Calculated properties

Q: What does DD-PBE0 on HSE06 geometries give for yttrium substituting for silicon in beta-silicon nitride (P6₃/m) (charge 0, spin 1/2, about Cs symmetry)?
A: The N↑ − N↓ summed over all N atoms is 1.00 electrons, the N↑ − N↓ summed over all Si atoms is 0.00 electrons and the N↑ − N↓ summed over all Y atoms is -0.01 electrons.